DFT results

[HSE06 hybrid DFT] gallium aluminum arsenide Ga₇AlAs₈ [#216], substitutional iridium on the aluminum site, an ordered alloy (remark: spin-orbit coupling matters here, and is left out; less sure for a partly filled d or f shell; a lower state may be missing): (+/0) CTL above the VBM = 0.62 eV, (+/0) CTL below the CBM = 0.87 eV, (0/-) CTL above the VBM = 0.97 eV, (0/-) CTL below the CBM = 0.52 eV
[DD-RSH-CAM] HfSiO4 [I41/amd], N on O's site (remark: this method missed its lab check): (4+/0) CTL above the VBM = 2.60 eV, (4+/0) CTL below the CBM = 6.29 eV, (0/-) CTL above the VBM = 3.80 eV, (0/-) CTL below the CBM = 5.09 eV
[HSE06 hybrid DFT] cristobalite-like GeSe2 [I-42d], interstitial Ta (remark: a lower state may be missing; spin-orbit coupling matters here, and is left out; less sure for a partly filled d or f shell; the host's gap may be too narrow; this method missed its lab check): (0/2-) CTL above the VBM = 1.70 eV, (0/2-) CTL below the CBM = 0.74 eV
[r²SCAN+rVV10 with spin–orbit coupling] coplanar Te_S–V_S defect pair in 2D 2H-MoS₂ (free-standing monolayer) (remark: such values missed their lab check): (0/-) CTL above the VBM = 1.50 eV, (0/-) CTL below the CBM = 0.23 eV, charge-state transition energy E(0/-1) on the absolute vacuum scale = -4.62 eV
[r²SCAN+rVV10] O on N's site beside O on N's site in free-standing monolayer h-BN (remark: such values missed their lab check): (2+/+) CTL above the VBM = 0.31 eV, charge-state transition energy E(+2/+1) on the absolute vacuum scale = -5.73 eV, (+/0) CTL above the VBM = 1.96 eV, charge-state transition energy E(+1/0) on the absolute vacuum scale = -4.08 eV, (0/-) CTL above the VBM = 4.90 eV, charge-state transition energy E(0/-1) on the absolute vacuum scale = -1.14 eV
[HISS] rutile SnO2 [P42/mnm], Bi on Sn's site, net spin 1 μB at charge 0 and 0 μB at charge -1 (remark: this method missed its lab check): (0/-) CTL above the VBM = 3.06 eV, (0/-) CTL below the CBM = 0.99 eV
[r²SCAN with HSE06 band edges] indium aluminum arsenide InAl₃As₄ [#215], interstitial silicon atom, an ordered alloy (remark: a charge may not be stable; a lower state may be missing): (0/2-) CTL above the VBM = 1.92 eV, (0/2-) CTL below the CBM = 0.23 eV
[DD-RSH-CAM] indium aluminum phosphide InAl₃P₄ [#215], substitutional iron on the indium site, an ordered alloy (remark: less sure for a partly filled d or f shell; this method missed its lab check): (0/-) CTL above the VBM = 1.16 eV, (0/-) CTL below the CBM = 1.39 eV
[HISS] 4H-silicon carbide [#186], substitutional phosphorus on the silicon site adjacent to a silicon vacancy, on the hexagonal site of Si and the quasi-cubic site of Si, net spin 1 μB at charge -2 and 0 μB at charge -3 (remark: this method missed its lab check): (2-/3-) CTL above the VBM = 3.11 eV, (2-/3-) CTL below the CBM = 0.57 eV
[HSE06 hybrid DFT] rhombohedral lithium niobate [#161], substitutional manganese on the lithium site (remark: a less sure level; less sure for a partly filled d or f shell; an unsure finite-size correction; a charge may not be stable; the carriers may be the host's own; the host's gap is unsure; this method missed its lab check): (6+/5+) CTL above the VBM = 0.39 eV, (6+/5+) CTL below the CBM = 4.74 eV
[HISS] periclase (magnesium oxide), oxygen vacancy, net spin 1 μB at charge +1 and 0 μB at charge 0 (remark: this method missed its lab check): (+/0) CTL above the VBM = 4.51 eV, (+/0) CTL below the CBM = 3.30 eV
[DD-r²SCAN] wurtzite gallium nitride [#186], substitutional cadmium on the gallium site adjacent to substitutional manganese on the gallium site, in its lowest form at each charge (remark: not checked against measurements): (+/0) CTL above the VBM = 1.05 eV, pressure coefficient of the (+1/0) charge transition level with respect to the valence band edge = 5 meV/GPa, pressure coefficient of the (+1/0) transition level relative to the conduction band, as depth below the CBM = 32 meV/GPa
[DD-RSH-CAM] zinc-blende InAs [F-43m], interstitial Ni (remark: a lower state may be missing; spin-orbit coupling matters here, and is left out; less sure for a partly filled d or f shell; this method missed its lab check): (2+/+) CTL above the VBM = 0.33 eV, (2+/+) CTL below the CBM = 0.21 eV
[DD-r²SCAN] m-hafnia, substitutional nitrogen on the oxygen site adjacent to an oxygen vacancy, on the O site with 3 Hf neighbours at a mean 2.08 Å and the O site with 3 Hf neighbours at a mean 2.08 Å, net spin 0 μB at charge +3 and 1 μB at charge +2, in a metastable form at charge +2 (remark: one charge is never the lowest (negative U)): (3+/2+) CTL above the VBM = 4.15 eV, (3+/2+) CTL below the CBM = 2.43 eV
[DD-RSH-CAM] BiSbTe3 [P2/m], interstitial Mo, an ordered alloy (remark: an unsure finite-size correction; a lower state may be missing; spin-orbit coupling matters here, and is left out; less sure for a partly filled d or f shell; this method missed its lab check): (3+/2+) CTL above the VBM = 0.43 eV, (3+/2+) CTL below the CBM = 0.04 eV
[dielectric-dependent range-separated hybrid r²SCAN] an adatom of Si on free-standing monolayer MoSi2N4 (remark: such values missed their lab check): (+/0) CTL above the VBM = 0.93 eV, (+/0) CTL below the CBM = 1.91 eV, charge-state transition energy E(+1/0) on the absolute vacuum scale = -5.09 eV, (0/-) CTL above the VBM = 2.62 eV, (0/-) CTL below the CBM = 0.23 eV, charge-state transition energy E(0/-1) on the absolute vacuum scale = -3.40 eV